DFT results

When Sc4CN [P2/m, no. 10] is calculated with revTPSS, the atomic volume is 16.9 Å³/atom.
When a dilute Mn solute in Ti2CN [P4/mmm, no. 123] is calculated with r²SCAN, the Mn solution energy E_sol is 1.02 eV, the solution enthalpy ΔH_sol of Mn at the solid solubility limit is 1.13 eV and the change in supercell volume due to one Mn atom is -0.7 Å³.
We ran r²SCAN on SrMg2Pd [Cmcm, no. 63] and found that its modulus of rigidity (G) is 18 GPa and its tensile modulus is 46 GPa.
We ran r²SCAN+rVV10, averaged at 300 K on AcAlO3 [Pm-3m] and found that its direction-averaged hole mass is 1.45 m_0.